Calculated properties

r2SCAN+rVV10 gives TlCdFBr2 (P21/m) (-1% biaxial strain in the (001) plane) a lowest zone-center optical phonon frequency (negative if imaginary) of 36.24 cm⁻¹.